Simulation summary

| formula | system | method | remark | C_Q (e²qQ/h) of ¹⁷O [MHz] | asymmetry parameter of the nuclear quadrupole interaction |
|---|---|---|---|---|---|
| amorphous InGaZnO4 of low density (5.24 g/cm³) | O atom (bonded to 1 Ga and 3 Zn; 3.51 Å from the defect) at an O vacancy (charge 0; the missing O was bonded to 2 In and 2 Zn; nearest metals In at 1.5 Å, Zn at 2.3 Å, In at 2.3 Å, Zn at 3.3 Å and Ga at 3.4 Å) | r²SCAN | such values missed their lab check; a learned potential made the glass | -3.26 | 0.08 |